Compound, Case, Theory, Electron affinity χ [eV]
BN, "Ge substituting for N in a sheet, 1 in 16", r²SCAN, 4.4